cobalt metal (Co) [Fm-3m], bromine at an interstitial site (Br_i), FM order, P_Br2 = 1 bar, formation of compound phases not considered; PBEsol on rescaled RPBE geometries (remark: not checked against measurements; the small cell strains the interstitial, raising its energy); log₁₀ c_eq (dissolved Br atoms per host atom, T = 100 °C) -81.9; log₁₀ c_eq (dissolved Br atoms per host atom, T = 400 °C) -47.1; log₁₀ c_eq (dissolved Br atoms per host atom, T = 800 °C) -30.7
tantalum(III) nitride (TaN) [P-6m2], bromine at an interstitial site (Br_i), Br on the N site with the host atom pushed off it, p(Br2) = 1 bar, assuming no compound formation; PBEsol on rescaled r2SCAN geometries (remark: not checked against measurements; the small cell strains the interstitial, raising its energy); log₁₀ c_eq (dissolved Br atoms per host atom, T = 100 °C) -158.9; log₁₀ c_eq (dissolved Br atoms per host atom, T = 400 °C) -90.3; log₁₀ c_eq (dissolved Br atoms per host atom, T = 800 °C) -58.5
cobalt monoaluminide (CoAl) [Pm-3m], bromine at an interstitial site (Br_i), in equilibrium with HBr and H2 at 1 bar each, compound phases excluded; r2SCAN+rVV10 on rescaled r2SCAN geometries (remark: not checked against measurements; run without spin, though r2SCAN would give the crystal moments; the small cell strains the interstitial, raising its energy); log₁₀ c_eq (dissolved Br atoms per host atom, T = 100 °C) -153.1; log₁₀ c_eq (dissolved Br atoms per host atom, T = 400 °C) -87.1; log₁₀ c_eq (dissolved Br atoms per host atom, T = 800 °C) -56.4
elemental tantalum (Ta) [Im-3m], bromine at an interstitial site (Br_i), Br2 partial pressure of 1 bar, provided no compound precipitates; RPBE on rescaled r2SCAN geometries (remark: not checked against measurements); log₁₀ c_eq (dissolved Br atoms per host atom, T = 100 °C) -62.6; log₁₀ c_eq (dissolved Br atoms per host atom, T = 400 °C) -36.8; log₁₀ c_eq (dissolved Br atoms per host atom, T = 800 °C) -24.8